ZrMoO6 (Pmm2, no. 25), -3% isotropic strain within the (100) plane; DFT-PBEsol; atomic volume: 14.6 Å³/atom